Computed values

Within DFT (LDA), a substitutional Ge impurity at the Pt site (GePt) in L11 PtCu (space group R3̄m) (1 in 16) is found to have a mean density of states in a window of roughly ±0.4 eV centred on EF of 0.510 states/eV per atom.
A substitutional O impurity at the S site (OS) in palladium indium sulfide Pd₃In₂S₂ (space group R3̄m) (1 in 8) was studied in DFT-HSE06, where its mean density of states in a window of roughly ±0.4 eV centred on EF equals 0.314 states/eV per atom.
Within DFT-r2SCAN, W₃GeSi₅ (space group Fmm2) is found to have a mean density of states in a window of roughly ±0.4 eV centred on EF of 0.115 states/eV per atom.
HfZr₃SeTe₇ (space group Pm) was studied in N12, where its mean density of states in a window of roughly ±0.4 eV centred on EF equals 0.300 states/eV per atom.
A substitutional Fe impurity at the Mo site (FeMo) in WMoRuNi intermetallic (space group Pmm2) (1 in 8) was studied in DFT (LDA), where its mean density of states in a window of roughly ±0.4 eV centred on EF equals 0.971 states/eV per atom.
Within N12, CoPd9Cu2 (space group P4/mmm) (remark: not the ground state) is found to have a mean density of states in a window of roughly ±0.4 eV centred on EF of 1.185 states/eV per atom, a spin polarisation near the Fermi level of -27.67 % and a maximum site-projected spin moment of 1.942 μ_B.
Within GFN1-xTB (tight binding), a neutral Si vacancy (VSi) (site 2 of 6) in Si₅C (space group P4̄m2) (48-atom cell) is found to have a mean density of states in a window of roughly ±0.4 eV centred on EF of 0.187 states/eV per atom.
ThPtAl intermetallic (space group P31m) was studied in DFT-HSE06, where its mean density of states in a window of roughly ±0.4 eV centred on EF equals 0.367 states/eV per atom.
A neutral In vacancy (VIn) (next to 4 As) in In₃Al₃N₂As₄ (space group P3m1) (36-atom cell) was studied in DFT-PBEsol, where its mean density of states in a window of roughly ±0.4 eV centred on EF equals 0.210 states/eV per atom.
A neutral Sc vacancy (VSc) in Sc₃RuRh₂Ga₃ intermetallic (space group P6̄2m) (27-atom cell) was studied in DFT-PBEsol, where its mean density of states in a window of roughly ±0.4 eV centred on EF equals 0.672 states/eV per atom.
the silver copper oxide AgCuO₂ (space group P6₃/mmc) was studied in WC (remark: doubtful: the run may have ended in a false, metastable or unconverged electronic or spin state), where its mean density of states in a window of roughly ±0.4 eV centred on EF equals 0.834 states/eV per atom, its spin polarisation near the Fermi level equals 2.28 % and its maximum site-projected spin moment equals 0.138 μ_B.
SrPt₃Ga₂ intermetallic (space group P6/mmm) was studied in DFT-PBEsol (remark: doubtful), where its mean density of states in a window of roughly ±0.4 eV centred on EF equals 0.237 states/eV per atom.
A neutral Zn-on-Ga antisite (ZnGa) in silver zinc gallium selenide AgZnGaSe₃ (space group Cm) (36-atom cell) was studied in DFT-PBEsol, where its mean density of states in a window of roughly ±0.4 eV centred on EF equals 0.166 states/eV per atom.
Within DFT-PBEsol, a neutral Ge-on-C antisite in Ge5Si2C (space group Pm) (32-atom cell) is found to have a mean density of states in a window of roughly ±0.4 eV centred on EF of 0.093 states/eV per atom.
Within DFT-PBEsol, Cr₈BC₃ (space group C2) is found to have a mean density of states in a window of roughly ±0.4 eV centred on EF of 0.777 states/eV per atom and a Cr₂B–Cr₂C mixing energy (Fddd endmembers as reference) of -13.00 meV/atom.
the titanium niobium cobalt germanide Ti₂NbCo₄Ge₄ (space group Immm) was studied in DFT-r2SCAN, where its mean density of states in a window of roughly ±0.4 eV centred on EF equals 0.676 states/eV per atom and its Ti₃Co₄Ge₄–Nb₃Co₄Ge₄ mixing energy (Immm endmembers as reference) equals -6.605 meV/atom.
A neutral Ni interstitial (Niᵢ) in barium iridium nickel arsenide BaIrNiAs₂ (space group I4̄m2) (25-atom cell) was studied in DFT-HSE06, where its mean density of states in a window of roughly ±0.4 eV centred on EF equals 0.358 states/eV per atom.
Within WC, a neutral Bi-on-La antisite (BiLa) (site 1 of 3) in lanthanum bismuth nitride La₇Bi₃N₂ (space group I4/mmm) (24-atom cell) is found to have a mean density of states in a window of roughly ±0.4 eV centred on EF of 0.715 states/eV per atom.
Within r²SCAN+SOC, a substitutional I impurity at the Te site (ITe) in scandium ruthenium telluride Sc₆RuTe₂ (space group P31m) (1 in 6) is found to have a mean density of states in a window of roughly ±0.4 eV centred on EF of 0.872 states/eV per atom.
Within DFT (LDA), Cs₃RbIr₂Cl₂Br₁₀ (space group Pmm2) is found to have a mean density of states in a window of roughly ±0.4 eV centred on EF of 0.878 states/eV per atom.
Within DFT-r2SCAN, a neutral Pd vacancy in MgPd2Zn (space group I4/mmm) (32-atom cell) is found to have a mean density of states in a window of roughly ±0.4 eV centred on EF of 0.268 states/eV per atom.
A substitutional Ag impurity at the Cu site (AgCu) in Ti₃Cu₂Al intermetallic (space group P4/mmm) (1 in 8) was studied in DFT-r2SCAN, where its mean density of states in a window of roughly ±0.4 eV centred on EF equals 1.008 states/eV per atom.
Within DFT-PBEsol, Ga substituting for Si (site 3 of 5) in Ge2Si5C (space group P3m1) (5% Ga) is found to have a mean density of states in a window of roughly ±0.4 eV centred on EF of 0.119 states/eV per atom.
Within DFT-r2SCAN, La₃YPt₈ intermetallic (space group Cm) is found to have a mean density of states in a window of roughly ±0.4 eV centred on EF of 0.470 states/eV per atom.
Within HSE12, the francium gallium phosphide FrGaP (space group Immm) is found to have a mean density of states in a window of roughly ±0.4 eV centred on EF of 0.055 states/eV per atom.
the titanium tantalum silicide Ti₃Ta₃Si₄ (space group C2) was studied in DFT-PBEsol, where its mean density of states in a window of roughly ±0.4 eV centred on EF equals 0.377 states/eV per atom.
A neutral Cu-on-Pt antisite in Pt2CuGa (space group P4/mmm) (32-atom cell) was studied in DFT-PBEsol, where its mean density of states in a window of roughly ±0.4 eV centred on EF equals 0.214 states/eV per atom.
Ba₂Mg₂Au₂Si₃Ge (space group C2) was studied in DFT (LDA), where its mean density of states in a window of roughly ±0.4 eV centred on EF equals 0.296 states/eV per atom.
Within DFT (LDA), As substituting for S (site 1 of 8) in TaW2MoS8 (space group Cm) (1 in 32) is found to have a mean density of states in a window of roughly ±0.4 eV centred on EF of 0.358 states/eV per atom.
HfWSi₂C₄ (space group P3m1) was studied in DFT-r2SCAN, where its mean density of states in a window of roughly ±0.4 eV centred on EF equals 0.330 states/eV per atom.
Within DFT-PBEsol, a substitutional Zr impurity at the La site (ZrLa) in La₂Pd₄GaAl₃ intermetallic (space group C222) (1 in 6) (remark: doubtful: the cells may differ in a second way, such as a distortion that only some of them made, so their differences needn't come from the stated change) is found to have a mean density of states in a window of roughly ±0.4 eV centred on EF of 0.691 states/eV per atom.
Within DFT-PBEsol, a substitutional Nb impurity at the Ta site (NbTa) (site 5 of 5) in tantalum tungsten titanium carbide Ta₅WTiC₇ (space group R3m) (20% Nb) is found to have a mean density of states in a window of roughly ±0.4 eV centred on EF of 0.332 states/eV per atom.